Calculated properties

We ran optB88-vdW on orthorhombic zinc silicon nitride and found that its cell volume per atom is 10.5 Å^3/atom.